At the DFT (LDA) level, a 2D sheet of trigonal Sb2S3 [P-3m1, #164] (1-layer) shows an energy of cleavage of 0.28 J m⁻².